First-principles data

r²SCAN+rVV10 run on BCl₃ on hydroxylated α-Al₂O₃ (11̄02) with 4.1 on-top OH and 4.1 bridging OH groups per nm², intact molecule, surface coverage 0.82 nm^-2 finished: shortest bond length between an Cl atom of the adsorbate and an Al atom of the surface = 2.46 Å, shortest bond length between an B atom of the adsorbate and an O atom of the surface = 1.46 Å, shortest H···Cl hydrogen-bond distance (surface O-H donor) = 2.28 Å, largest change in boron-chlorine bond length on adsorption = 0.192 Å